First-principles data

Y3GeO7 in No. 20 was studied in r2SCAN and HSE06 (remark: signs depend on the cell's orientation), where its d14 equals 1.0 pC/N, its d25 equals -1.1 pC/N and its d36 equals -2.4 pC/N. N-type carriers in CaAg2SnS4 in No. 121 was studied in r2SCAN + spin-orbit coupling, where its absolute Seebeck coefficient S(T = 300 K) at doping level N = 1e+18 cm⁻³ equals -327 uV/K, its absolute Seebeck coefficient S(T = 300 K) at doping level N = 1e+19 cm⁻³ equals -148 uV/K and its absolute Seebeck coefficient S(T = 300 K) at doping level N = 1e+20 cm⁻³ equals -42 uV/K. MgHgSe2 in No. 8 was studied in r2SCAN+rVV10, where its theoretical direct band gap equals 1.03 eV and its bandgap calculated with spin–orbit coupling (SOC) equals 0.96 eV. chalcopyrite copper indium disulfide in No. 122 was studied in r2SCAN, where its √⟨u_c²⟩ of Cu at 298 K equals 0.128 Å, its u_rms of Cu perpendicular to c at 298 K equals 0.132 Å, its √⟨u_c²⟩ of In at 298 K equals 0.103 Å, its u_rms of In perpendicular to c at 298 K equals 0.104 Å, its √⟨u_c²⟩ of S at 298 K equals 0.100 Å and its u_rms of S perpendicular to c at 298 K equals 0.099 Å. La2Ir2Cu in No. 71 was studied in PBEsol + spin-orbit coupling, where its plasma frequency along the a axis equals 4.2 eV, its b-axis plasma energy equals 2.9 eV and its c-axis plasma frequency equals 4.2 eV. La3Cr2N6 in No. 139 was studied in r2SCAN, where its axial strain ε_a (%) at a volume strain of 1% equals 0.32 and its percentage lattice strain Δc/c at 1% volume dilatation equals 0.37. Within r2SCAN, Ga2Al4O9 in No. 165 is found to have an ε_∞ of 3.35, an ε_ionic of 7.93, a n of 1.83, an optical birefringence of 0.016, a normal-incidence reflectance below the band gap of 0.086 and an optical polarizability of 14.0 Å³ per formula unit. Within r2SCAN, Cu2InAlSe4 in No. 82 is found to have an ε_∞ of 8.57, an ε_ionic of 2.44, a n of 2.93, an optical birefringence of 0.016, a normal-incidence reflectance below the band gap of 0.241 and an optical polarizability of 31.5 Å³ per formula unit. Al10Si2O19 in No. 6 was studied in r2SCAN, where its formation energy equals -3.18 eV per atom. Within r2SCAN+U, WOF3 in No. 19 (at 600 K) is found to have a lattice thermal conductivity κ_L of an individual 100 nm crystallite along the a axis of 0.95 W m⁻¹ K⁻¹, a κ_L along b in a single 100 nm grain of 1.6 W m⁻¹ K⁻¹ and a lattice thermal conductivity κ_L of an individual 100 nm crystallite along the c axis of 1.2 W m⁻¹ K⁻¹. N-type carriers in Sr2CaP4 in No. 43 was studied in HSE06 + spin-orbit coupling, where its (S²σ/τ)_max at T = 300 K equals 11 ×10¹⁰ W/(m K² s), its (S²σ/τ)_max at T = 600 K equals 28 ×10¹⁰ W/(m K² s) and its (S²σ/τ)_max at T = 900 K equals 41 ×10¹⁰ W/(m K² s). rutile germanium oxide was studied in r2SCAN, where its vibrational contribution to the free energy at 50 K equals 85 meV per atom, its vibrational contribution to the free energy at 100 K equals 84 meV per atom, its vibrational contribution to the free energy at 200 K equals 79 meV per atom, its vibrational contribution to the free energy at 298 K equals 68 meV per atom, its vibrational contribution to the free energy at 600 K equals 3 meV per atom and its vibrational contribution to the free energy at 1000 K equals -136 meV per atom. Within r2SCAN, Ba3SrMg4F16 in No. 8 (remark: signs depend on the cell's orientation) is found to have a d31 of 10.2 pC/N, a d32 of -1.2 pC/N, a d33 of -4.8 pC/N and a d35 of -4.2 pC/N. V2SiO4 in No. 62 (at 600 K) was studied in r2SCAN+U, where its phonon frequency below which 50% of the heat is carried for a grain size of 100 nm equals 106 cm-1 and its phonon frequency below which 90% of the heat is carried for a grain size of 100 nm equals 258 cm-1. Holes in rocksalt lead polonide was studied in HSE06 + spin-orbit coupling, where its max. power factor/τ (Seebeck magnitude ≥ 100 μV/K, T = 300 K) equals 48 ×10¹⁰ W/(m K² s). Holes in InTiSbO6 in No. 163 was studied in r2SCAN + spin-orbit coupling (remark: The holes are so heavy that they may hop rather than move in bands, which the calculation assumes), where its absolute Seebeck coefficient S(T = 600 K) at doping level N = 1e+18 cm⁻³ equals 875 uV/K, its absolute Seebeck coefficient S(T = 600 K) at doping level N = 1e+19 cm⁻³ equals 676 uV/K, its absolute Seebeck coefficient S(T = 600 K) at doping level N = 1e+20 cm⁻³ equals 478 uV/K and its absolute Seebeck coefficient S(T = 600 K) at doping level N = 1e+21 cm⁻³ equals 279 uV/K. N-type carriers in PbAl2S4 in No. 66 was studied in HSE06 + spin-orbit coupling, where its (S²σ/τ)_max at T = 300 K equals 6.2 ×10¹⁰ W/(m K² s), its (S²σ/τ)_max at T = 600 K equals 13 ×10¹⁰ W/(m K² s) and its (S²σ/τ)_max at T = 900 K equals 20 ×10¹⁰ W/(m K² s). CaAl2As2O7 in No. 155 (at 600 K) was studied in r2SCAN, where its phonon frequency below which 50% of the heat is carried for a grain size of 100 nm equals 76 cm-1 and its phonon frequency below which 90% of the heat is carried for a grain size of 100 nm equals 210 cm-1. Sc2WO6 in No. 136 was studied in r2SCAN, where its vibrational contribution to the free energy at 50 K equals 70 meV per atom, its vibrational contribution to the free energy at 100 K equals 69 meV per atom, its vibrational contribution to the free energy at 200 K equals 61 meV per atom, its vibrational contribution to the free energy at 298 K equals 47 meV per atom, its vibrational contribution to the free energy at 600 K equals -34 meV per atom and its vibrational contribution to the free energy at 1000 K equals -195 meV per atom. HgNO2 in P21/c was studied in r2SCAN+rVV10, where its averaged Hg self-IFC equals 119 N/m, its averaged N self-IFC equals 599 N/m and its averaged O self-IFC equals 355 N/m. Holes in CsMgH3 in No. 166 was studied in HSE06 + spin-orbit coupling, where its absolute Seebeck coefficient S(T = 600 K) at doping level N = 1e+18 cm⁻³ equals 723 uV/K, its absolute Seebeck coefficient S(T = 600 K) at doping level N = 1e+19 cm⁻³ equals 525 uV/K, its absolute Seebeck coefficient S(T = 600 K) at doping level N = 1e+20 cm⁻³ equals 328 uV/K and its absolute Seebeck coefficient S(T = 600 K) at doping level N = 1e+21 cm⁻³ equals 142 uV/K. Within r2SCAN, CrSbS2 in No. 11 (remark: has imaginary modes) is found to have a lowest phonon frequency ω_min (imaginary shown as negative) of -33 cm-1 and a max. phonon frequency of 373 cm-1. Within r2SCAN+U and HSE06, K5V3F14 in No. 66 is found to have a largest ω_LO among the polar modes of 615 cm-1. N-type carriers in barium aluminum silicate (BaAl2Si2O8) in No. 14 was studied in r2SCAN + spin-orbit coupling, where its (S²σ/τ)_max at T = 300 K equals 2.9 ×10¹⁰ W/(m K² s), its (S²σ/τ)_max at T = 600 K equals 7.9 ×10¹⁰ W/(m K² s) and its (S²σ/τ)_max at T = 900 K equals 15 ×10¹⁰ W/(m K² s).